formula & case & functional & remark & result \\
\hline
non-crystalline In-Zn oxide of metal composition In:Zn = 1:2 & O atom (bonded to 1 In and 3 Zn; 2.54 Å from the defect) at an O vacancy with one H 2.6 Å away (charge -1; as H on metal; the missing O was bonded to 2 In and 1 Zn; the metals nearest to the vacant site are Zn at 1.7 Å, In at 1.7 Å, In at 1.9 Å, In at 3.2 Å and Zn at 3.7 Å) & HSE06 on r2SCAN geometries & such values missed their lab check; a learned potential made the glass; metals trap two of the electrons, and in HSE06 such forms are almost never as stable as charge +1 & nuclear quadrupole coupling constant C_Q of ¹⁷O 1.16 MHz \\
non-crystalline In-Ga oxide of metal composition In:Ga = 2:1 & O atom (bonded to 2 In and 2 Ga; 2.92 Å from the defect) at interstitial H (charge +1; as a hydroxyl; nearest metals Ga at 2.4 Å, Ga at 2.4 Å, Ga at 2.4 Å, In at 2.8 Å and In at 2.9 Å) & DFT-r2SCAN & such values missed their lab check; a learned potential made the glass & nuclear quadrupole coupling constant C_Q of ¹⁷O 1.71 MHz; quadrupolar asymmetry 0.48 \\